First-principles data

Task: estimate the PET-OMat-S (machine-learned potential) result for YFeB (space group P4/nmm).
Answer: C44 68.84 GPa, Poisson's ratio νH in the Hill approximation 0.219, polycrystalline longitudinal sound velocity 4.950 km s⁻¹, polycrystalline transverse sound velocity 2.969 km s⁻¹ and elastic Debye temperature θD 388.0 K

Q: What does SevenNet-0+D3(BJ) (machine-learned potential) give for InB6Sb7 (space group R3)?
A: The C44 is 26.49 GPa, the Poisson's ratio νH in the Hill approximation is 0.375, the calculated Vickers hardness (empirical relation) is 4.287 GPa, the polycrystalline longitudinal sound velocity is 4.745 km s⁻¹, the polycrystalline transverse sound velocity is 2.122 km s⁻¹ and the elastic Debye temperature θD is 265.2 K.

Q: What does SevenNet-0 (machine-learned potential) give for Mg4Rh2IrAu (space group R-3m)?
A: The C44 is 24.81 GPa, the Poisson's ratio νH in the Hill approximation is 0.391, the polycrystalline longitudinal sound velocity is 4.045 km s⁻¹, the polycrystalline transverse sound velocity is 1.713 km s⁻¹ and the elastic Debye temperature θD is 230.3 K.

Q: What does r²SCAN give for TiRuRhTl (space group F-43m)?
A: The C44 is 85.26 GPa, the Poisson's ratio νH in the Hill approximation is 0.331, the polycrystalline longitudinal sound velocity is 5.033 km s⁻¹, the polycrystalline transverse sound velocity is 2.531 km s⁻¹ and the elastic Debye temperature θD is 336.2 K.

Q: What does MACE-MPA-0 (machine-learned potential) give for Ti2MnIn (space group P4/mmm) (remark: doubtful: it relaxed to a cell whose proportions differ from the given one's by over 8%)?
A: The C44 is 28.68 GPa, the Poisson's ratio νH in the Hill approximation is 0.356, the polycrystalline longitudinal sound velocity is 4.603 km s⁻¹, the polycrystalline transverse sound velocity is 2.174 km s⁻¹ and the elastic Debye temperature θD is 288.2 K.

Q: What does PET-OMat-S (machine-learned potential) give for FeCo3Ni3 (space group I4mm)?
A: The C44 is 123.3 GPa, the Poisson's ratio νH in the Hill approximation is 0.279, the polycrystalline longitudinal sound velocity is 5.698 km s⁻¹, the polycrystalline transverse sound velocity is 3.156 km s⁻¹ and the elastic Debye temperature θD is 472.1 K.

Q: What does MACE-MPA-0 (machine-learned potential) give for LiAgC2 (space group P-6m2)?
A: The C44 is 9.40 GPa and the Poisson's ratio νH in the Hill approximation is 0.327.

Task: estimate the GAM result for KTl2TaSe4 (space group I-42m) (on the lattice of RbTl2TaSe4).
Answer: C44 2.13 GPa

Task: estimate the PET-OMat-S (machine-learned potential) result for CuPbH6 (space group R-3m).
Answer: C44 9.88 GPa, Poisson's ratio νH in the Hill approximation 0.363, polycrystalline longitudinal sound velocity 2.867 km s⁻¹, polycrystalline transverse sound velocity 1.328 km s⁻¹ and elastic Debye temperature θD 210.8 K

Task: estimate the r²SCAN result for NiPbF6 (space group R-3).
Answer: C44 45.47 GPa, largest atomic spin magnetic moment 1.747 μB, Poisson's ratio νH in the Hill approximation 0.198, polycrystalline longitudinal sound velocity 3.474 km s⁻¹, polycrystalline transverse sound velocity 2.131 km s⁻¹ and elastic Debye temperature θD 296.0 K

Task: estimate the SevenNet-0 (machine-learned potential) result for ordered In0.5Al0.5Te (space group R-3m).
Answer: C44 20.67 GPa, Poisson's ratio νH in the Hill approximation 0.273, polycrystalline longitudinal sound velocity 3.140 km s⁻¹, polycrystalline transverse sound velocity 1.754 km s⁻¹ and elastic Debye temperature θD 188.2 K

Task: estimate the GGA-PBEsol result for InGaPSb (space group P-4m2).
Answer: C44 35.90 GPa, Poisson's ratio νH in the Hill approximation 0.283, calculated Vickers hardness (empirical relation) 4.417 GPa, polycrystalline longitudinal sound velocity 4.303 km s⁻¹, polycrystalline transverse sound velocity 2.369 km s⁻¹ and elastic Debye temperature θD 262.5 K